First-principles data

Compound  Space group  Method  Remark  Theoretical band gap [eV]
monoclinic Lu2ThZrSb2  C2/m  r2SCAN+rVV10  -  0.00
trigonal Ho2CuAuPb2  P3m1  r2SCAN  4f levels left out  0.00